[HSE06] MgPb₅SSe₅ (P2/m, No. 10), +3% (001) biaxial strain: maximum first-shell bond length around sulfur = 3.062 Å, relative change in the (001) interplanar spacing = -2.839 %
[r2SCAN] Hg₃ZnS₂Te₂ (Pmm2, No. 25), +2.4% (001) biaxial strain: maximum first-shell bond length around sulfur = 2.615 Å, relative change in the (001) interplanar spacing = -3.484 %
[r2SCAN] Cd₂Be₂S₃Se (Amm2, No. 38), pressure: 7.5 GPa: maximum first-shell bond length around sulfur = 2.104 Å, volumetric strain = -8.405 %
[r2SCAN] InS (indium sulfide) (Pnnm, No. 58), -1.2% (100) biaxial strain: maximum first-shell bond length around sulfur = 2.547 Å, relative change in the (100) interplanar spacing = 2.516 %